compound	symmetry	case	method	remark	result
cubic Y2O3	Ia-3	Si on Y's site, on the Y site with 6 O neighbours at a mean 2.28 Å, net spin 1 μB at charge 0 and 0 μB at charge -1, in a metastable form at charge 0	HSE	it has rearranged away from the named sites; one charge is never the lowest (negative U); such values missed their lab check	Franck–Condon relaxation energy in charge state 0 after a vertical transition from charge state -1 1.45 eV; dimensionless Huang–Rhys coupling constant S for the defect relaxing in charge state 0 from its charge -1 geometry 33; ħΩ (charge 0, 0/-1 configuration coordinate) 40 meV; Franck–Condon relaxation energy in charge state -1 after a vertical transition from charge state 0 1.46 eV; dimensionless Huang–Rhys coupling constant S for the defect relaxing in charge state -1 from its charge 0 geometry 31; ħΩ (charge -1, 0/-1 configuration coordinate) 44 meV
ZrSi2	Cmcm	dissolved Ni, rich limits set by the pure elements or spontaneous vacancies, ignoring other compounds	optB86b-vdW on r2SCAN geometries	not checked against measurements	activation energy for interstitial diffusion at equilibrium under Zr-rich conditions, referenced to the most stable site 3.15 eV; activation energy for interstitial diffusion at equilibrium under Si-rich conditions, referenced to the most stable site 3.02 eV